Q: What does r2SCAN meta-GGA give for cleavage fracture on a (111) plane decorated with Se_Rh substitutional defects in elemental rhodium (Fm$\bar{3}$m) (Se coverage 4.0 atoms nm⁻² or 1 per 4 primitive 1×1 cells, no net cell charge, cleavage through a 2.19 Å interlayer gap, Se on the relaxed free surface after separation) (remark: r2SCAN probably overstates the clean faces' magnetism)?
A: The q$_{Bader}$(Se) is -0.15 e, the minimum Se-Rh distance is 2.407 Å and the height of selenium relative to the outermost substrate atom is 0.77 Å.

Q: What does RPBE give for V_O near the SiO$_2$/GaN(1$\bar{1}$00) interface (0.7 Å into the amorphous SiO2 from interface 1, total charge 0, reaction: the O vacancy + H2 → 2 H on its cations) (remark: one path at one site in one model; an end point may not be fully relaxed; more than one step, with one saddle converged; not checked against measurements)?
A: The relative energy of the transition state (zero: separated neutral site and H$_2$ gas molecule) is 2.24 eV.

Task: estimate the transition-state theory on r2SCAN+rVV10 result for C/Fe(100) (single adatom) (remark: this method missed its lab check on barriers; the prefactor is assumed, and may be tenfold off).
Answer: single-path hopping rate in the most favourable direction at 25 °C 2.1e-10 s⁻¹, single-path hopping rate in the most favourable direction at 100 °C 8.7e-06 s⁻¹, single-path hopping rate in the most favourable direction at 250 °C 1.7 s⁻¹ and single-path hopping rate in the most favourable direction at 400 °C 1600 s⁻¹

Task: estimate the r2SCAN+rVV10//rev-vdW-DF2 result for CH$_3$OH on the (101) face of Al/Cu-terminated θ-CuAl$_2$ (remark: the same calculation in rev-vdW-DF2 missed its lab check).
Answer: binding energy to the surface (negative if bound) -0.84 eV and formation energy referenced to gas-phase CH$_4$, H$_2$O and H$_2$ 0.44 eV

Q: What does PBE0-D3(BJ) on r2SCAN+rVV10 geometries give for the reaction Si-O + CH3OH → Si-OCH3 + H-O of one molecule with one Si-O bond in organosilicate glass (SiCOH) with one methyl group to three Si (modelled as Si30C10O55H30) (at one 1.64 Å bond picked as typical, with the attacked Si bonded to 3 O and 1 C, and the leaving O to 2 Si at an angle of 132° to the bond) (remark: the same calculation in r2SCAN+rVV10 missed its lab check on reaction energies; the glass is a bond-switching model)?
A: The ΔE$_r$ with respect to the isolated gas molecule and the empty glass host (exothermic if < 0) is 0.25 eV.

Q: What does HISS give for a Fe atom occupying a Zr lattice site in baddeleyite (zirconium(IV) oxide) (total spin moment of 4 μB in the 0 charge state and 5 μB in the -1 charge state) (remark: the spin is unsure; such values missed their lab check)?
A: The relaxation energy in charge state 0, from the equilibrium geometry of charge state -1 is 0.94 eV, the S$_{HR}$ in charge state 0, from the geometry of charge state -1 is 21, the effective phonon energy at charge 0, 0/-1 configuration coordinate is 37 meV, the relaxation energy in charge state -1, from the equilibrium geometry of charge state 0 is 1.33 eV, the S$_{HR}$ in charge state -1, from the geometry of charge state 0 is 31 and the effective phonon energy at charge -1, 0/-1 configuration coordinate is 38 meV.

Task: estimate the HSE06 hybrid DFT result for a B atom occupying a Ga lattice site complexed with a Ga antisite on the As site in zinc-blende gallium monoarsenide (lowest-energy configuration for each charge state) (remark: the spin is unsure).
Answer: E(0/1-) - E$_{VBM}$ 0.56 eV, pressure coefficient of ε(0/-1) − E$_V$ -31 meV/GPa and pressure coefficient of the energy separation from the (0/-1) level up to the CBM 148 meV/GPa

Q: What does transition-state theory with Eckart tunneling on ωB97M-V//ωB97X-D3(BJ) (ωB97X-V for some structures) give for the gas-phase ligand-exchange reaction MoCl$_4$ + Al(C$_2$H$_5$)$_3$ → Mo(C$_2$H$_5$)Cl$_3$ + Al(C$_2$H$_5$)$_2$Cl (remark: not checked against measurements; in ωB97M-V at 300 °C it's limited by collisions, so only an upper bound; a far lower saddle may exist; overstated, as the saddle lies below the reactants)?
A: The log10(k$_∞$/cm³ molecule⁻¹ s⁻¹) at 100 °C is -9.6, the log10(k$_∞$/cm³ molecule⁻¹ s⁻¹) at 200 °C is -9.5, the log10(k$_∞$/cm³ molecule⁻¹ s⁻¹) at 300 °C is -9.5 and the log10(k$_∞$/cm³ molecule⁻¹ s⁻¹) at 400 °C is -9.5.

Q: What does PBEsol on r2SCAN geometries give for Ni dissolved in RuTi (Pm$\bar{3}$m) (rich limits from the elemental reference phases or the onset of spontaneous vacancy formation, neglecting secondary compound phases) (remark: the same calculation in r2SCAN missed its lab check; this route is in doubt)?
A: The Q (V_Ru mechanism, equilibrium, Ru-rich, from the most stable site) is 6.96 eV, the equilibrium E$_a$ for Ti-vacancy-assisted diffusion from the ground-state site, Ru-rich is 5.06 eV, the equilibrium E$_a$ for Ru-vacancy-assisted diffusion from the ground-state site, Ti-rich is 5.09 eV and the Q (V_Ti mechanism, equilibrium, Ti-rich, from the most stable site) is 9.22 eV.

Q: What does r2SCAN meta-GGA give for cleavage through a sheet of Nb on Ru sites in the (0001) plane of Ru (P63/mmc) (3.95 Nb per nm² or 1 per 4 primitive cells of the plane, neutral cell, cut between atomic planes 2.13 Å apart) (remark: not checked against measurements)?
A: The ideal work of separation to form two relaxed surfaces is 5.61 J/m^2.

Q: What does rev-vdW-DF2 give for the reaction Ir(C2H4)2(Cp)* → Ir(cyclo[CCHCHCHCH])(C2H4)2* + H* on Ir(211) precovered with 7.7 CO per nm² (surface cell area 1.82 nm²) (remark: this method missed its lab check on clean surfaces' barriers; the barrier may be far too high, as the top wasn't joined to the reactant; any barrier to entering the layer is left out; no saddle, as the path falls straight to the products)?
A: The maximum energy along the proposed reaction path, relative to the gas-phase reactant is -0.54 eV.

Task: estimate the r2SCAN on HSE06 geometries result for a Mo atom occupying an Al lattice site in α-aluminum(III) oxide (R$\bar{3}$c) (charge +1, spin 1, about C1 symmetry, nucleus: Al with 6 O at 1.85 to 1.98 Å, 3.55 Å from the atom with the most spin, mean of 2 alike) (remark: the isotropic part lacks core polarization).
Answer: isotropic component of the aluminum-27 hyperfine interaction 5.91 MHz and ²⁷Al anisotropic hyperfine constant b (A∥ = a + 2b) 0.74 MHz

Task: estimate the ωB97X-D3(BJ) result for gaseous Mo(NH2)4Cl.
Answer: molecular dipole moment 5.19 D

Task: estimate the DFT (PBEsol) result for niobium(III) nitride (Fm$\bar{3}$m) (stretched along [221], otherwise unconstrained) (remark: in r2SCAN the structure is unstable, or nearly so, even before it's strained).
Answer: true tensile stress at 12.5% strain 18.7 GPa, true tensile stress at 15% strain 25.1 GPa, true tensile stress at 17.5% strain 32.2 GPa, true tensile stress at 20% strain 38.9 GPa, true tensile stress at 22.5% strain 44.9 GPa and true tensile stress at 25% strain 49.9 GPa

Q: What does scalar-relativistic PBE0 give for an isolated pair of neutral Os and Ir atoms (lowest electronic state found, relative to the separate atoms) (remark: not checked against measurements)?
A: The interaction energy at a separation of 0.45 Å is 7677.8 eV, the interaction energy at a separation of 0.5 Å is 5376.7 eV, the interaction energy at a separation of 0.6 Å is 2726.8 eV, the interaction energy at a separation of 0.7 Å is 1494.8 eV, the interaction energy at a separation of 0.8 Å is 854.2 eV and the interaction energy at a separation of 0.9 Å is 500.8 eV.

Q: What does ωB97X-D3(BJ) give for gaseous Ni(allyl)(hfac)⁺ (doublet, rearranged, cation of: (allyl)(hexafluoroacetylacetonato)nickel)?
A: The Ni Hirshfeld charge is 0.30 e and the Hirshfeld spin population on the Ni atom is 0.97.

Q: What does TASK give for an O vacancy near the interface of amorphous SiO$_2$ on monolayer MoS$_2$ (2-coordinated site (all Si) in amorphous SiO$_2$, 4.0 Å away from interface 2) (remark: one site in one model; shallow levels aren't counted)?
A: The stable charge state q for all Fermi levels in the gap of the MoS$_2$ monolayer is 0.00 e.

Q: What does harmonic transition-state theory on RPBE//rev-vdW-DF2 give for the reaction Hf(cyclo[CCHCHCHCH])CpCl* → Hf(cyclo[CCHCHCHCH])(Cp)* + Cl* on Hf/N-terminated HfN(100)?
A: The log10(k$_f$/s⁻¹) at 200 °C is 3.1, the log10(k$_f$/s⁻¹) at 300 °C is 4.7, the log10(k$_f$/s⁻¹) at 400 °C is 5.8 and the log10 of the reverse rate constant in s⁻¹ at 300 °C, per site at unit coverages is 4.3.

Q: What does PBE0-D3(BJ)/SMD//B3LYP-D4 give for water-induced Si–O bond scission in aqueous SiF$_3$-OSi(OH)$_3$ (a molecular model of SiO$_2$) (4 additional explicit water molecules, pure water, associative mechanism) (remark: this method missed its lab check)?
A: The ΔG$_{TS4}$ relative to the sum of the isolated reactants (Si-O scission, T = 25 °C) is 38.4 kJ mol⁻¹ and the relative Gibbs energy of the post-reaction complex (25 °C, separated reactants as zero) is 14.6 kJ mol⁻¹.

Q: What does DFT (PBEsol) give for the band of the bend of NH bonded to two Si (the higher in wavenumber of 2 such; one mode per cell) at the reacting site before the step N-H* + Ru(EtCp)(dmpd) → N-Ru(EtCp)* + Hdmpd (dmpd = 2,4-dimethylpentadienyl) on (0001) face of beta-Si$_3$N$_4$ carrying 6.0 NH$_2$ sites and 6.0 NH sites per nm² (cell area 1.5 nm²) (remark: not checked against measurements)?
A: The surface-normal component of the infrared intensity per cell is 8.0 km/mol.

Task: estimate the HSE06 ΔSCF result for a Hf atom (bonded to 1 H at 1.97 Å, 5 O at 1.98 to 2.36 Å and 1 Si at 2.79 Å; bonded to the added H; 1.3 Å into the amorphous HfO2 from the interface) at an O vacancy with added H (charge -1; 1.6 Å into the amorphous HfO2 from the interface) in a stack of amorphous HfO2 on amorphous SiO2 (remark: atoms' shifts narrowly missed their lab check; one small model of the interface; includes a wider rearrangement of the stack; atoms move off their sites; the frozen core made Hf's shifts 21% too large in test molecules).
Answer: core-level shift (CLS) of Hf 4f from its mean binding energy inside the pristine (defect-free) amorphous HfO$_2$ -0.96 eV

Q: What does r2SCAN meta-GGA give for a substitutional Bi dopant complexed with a Si interstitial in diamond cubic elemental silicon (Fd$\bar{3}$m) (spin state with total moment 0 μB for defect charge +1 and 1 μB for defect charge 0, metastable form of the defect at charge +1) (remark: it has rearranged away from the named sites)?
A: The ΔQ in the one-dimensional configuration coordinate diagram (+1/0) is 1.45 amu^½ Å and the largest single-atom relaxation between charge states +1 and 0 is 0.08 Å.

Task: estimate the r2SCAN+rVV10 result for the reaction CH3* + H* → CH4(g) (recombinative desorption) at two bonded surface atoms (In-CH3 and P-H) on otherwise uncovered (110) surface of InP (1.47 nm² surface cell) (remark: not checked against measurements).
Answer: reaction energy to the separated products -0.09 eV, pre-desorption reaction energy (to adsorbed products) -0.31 eV and desorption energy E$_{des}$ (gaseous product) 0.22 eV

Q: What does one-shot HSE06 on r2SCAN+rVV10 orbitals and geometries give for a t-Hf$_{0.5}$Zr$_{0.5}$O$_2$ (101) slab in vacuum (P42/nmc, 6 cation layers) (3.6 × 3.6 × 5.2 Å indexing cell, Hf,Zr alternating planes, bare, 2 Dy_Hf with 1 V_O per 45 Å² cell, surface-cation-layer dopants) (remark: not checked against measurements; the doped film is only metastable; the k-mesh can miss a band edge; 4f levels left out)?
A: The ionization energy (IE) on the side nearer the dopant atoms is 7.68 eV, the ionisation potential of the surface furthest from the dopants is 7.81 eV, the dopant-side electron affinity is 2.13 eV, the far-side electron affinity is 2.26 eV and the calculated energy gap (counting any surface states) is 5.54 eV.

Task: estimate the RPBE//r2SCAN+rVV10 result for the reaction NH3(g) → N(surface) + 3/2 H2(g) on initially bare Mo(211), after adsorbing 1.0 N per nm² (0.97 nm² cell) (remark: r2SCAN+rVV10 missed its lab check; r2SCAN+rVV10's magnetism here may be an artefact).
Answer: cumulative average reaction energy up to this coverage, starting from zero -0.22 eV

Task: estimate the harmonic transition-state theory on rev-vdW-DF2 result for the reaction Ni(CH2CHCH2)(Cp)* → Ni(CH2CHCH)(Cp)* + H* on Ni-terminated δ-Ni2Si(100) (axes b < a < c) precovered with 1.9 CH2CHCH2 per nm² (surface cell area 1.05 nm²) (remark: this method missed its lab check on clean surfaces' barriers; the layer rearranges into a higher form than its reference, and a lower one may exist; an adsorbate's ring lies on the surface, and has nearly left its metal; may be too fast, as any rise to the separated fragments isn't counted).
Answer: log10(k$_f$/s⁻¹) at 200 °C 6.4, log10(k$_f$/s⁻¹) at 300 °C 7.6 and log10(k$_f$/s⁻¹) at 400 °C 8.4

Task: estimate the RPBE result for a substitutional C dopant complexed with O in an interstitial position in diamond-cubic germanium (experimental lattice parameters, charge state 0, Cs symmetry).
Answer: O–Ge separation averaged over 2 neighbours of the defect's oxygen atom (64-site supercell, single-k-point sampling) 1.792 Å and C–Ge separation averaged over 4 neighbours of the defect's carbon atom (64-site supercell, single-k-point sampling) 2.079 Å

Q: What does HSE06 hybrid DFT give for Sn on Ge's site next to a vacancy of Si in zinc-blende SiGe (F-43m) (an ordered alloy, charge +1, spin 1/2, about Cs symmetry, nucleus: Ge with 3 Si at 2.40 to 2.43 Å, with the most spin) (remark: sensitive to the k-mesh)?
A: The Voronoi atomic spin population ρ is 0.306 electrons, the N$_s$↑ − N$_s$↓ in the atom's PAW sphere is 0.035 electrons, the spin-up minus spin-down p occupation in the atom's PAW sphere is 0.145 electrons and the d-orbital spin population in the atom's PAW sphere is -0.001 electrons.

Task: estimate the HSE06 hybrid DFT result for a single arsenic vacancy near the interface of fully strained Al$_{0.25}$Ga$_{0.75}$As on (001)-oriented GaAs (depth in Al$_{0.25}$Ga$_{0.75}$As = 5.0 Å relative to interface 1, first-shell neighbours 1×Al, 3×Ga) (remark: one site in one model; one charge is only metastable; this method missed its lab check).
Answer: defect transition level (+3/+1) above E$_V$ of GaAs -0.15 eV, E$_c$ − E(+3/+1), GaAs 1.40 eV, defect transition level (+3/+1) above E$_V$ of Al$_{0.25}$Ga$_{0.75}$As -0.01 eV, E$_c$ − E(+3/+1), Al$_{0.25}$Ga$_{0.75}$As 1.59 eV, defect transition level (+2/+1) above E$_V$ of GaAs -0.33 eV and E$_c$ − E(+2/+1), GaAs 1.58 eV

Task: estimate the LAK on r2SCAN geometries result for an O atom (bonded to 2 In and 2 Ga; 2.80 Å from the defect) at an O vacancy holding two H (charge +2; as one H on metal and a hydroxyl; the missing O was bonded to 2 Ga; nearest metals Ga at 1.8 Å, Ga at 2.0 Å, Ga at 2.7 Å, In at 3.3 Å and In at 3.5 Å) in amorphous In-Ga oxide (In:Ga = 1:2) (remark: such values missed their lab check; a learned potential made the glass).
Answer: C_Q (e²qQ/h) of ¹⁷O -3.11 MHz

Task: estimate the r2SCAN meta-GGA result for Ag in an interstitial position in hafnium diboride (P6/mmm) (remark: not checked against measurements; may not be converged with the cell's size; it pushes an atom of B off its site).
Answer: solution energy of Ag relative to bulk Ag 10.81 eV

Q: What does r2SCAN meta-GGA give for interstitial F at the Σ5 (310)[001] symmetric tilt grain boundary in fluorite NiSi2 (one solute atom per 0.92 nm²) (remark: not checked against measurements; the fracture surfaces are metastable; the cut leaves faces that lie above the crystal's plain ones)?
A: The effect of solute on work of separation, per solute atom, Rice-Wang (positive = cohesion-enhancing, negative = embrittling), ground-state solute site on either fracture surface is -1.77 eV and the change in work of separation per unit area (solute at its most stable site on either fracture surface) is -0.31 J/m^2.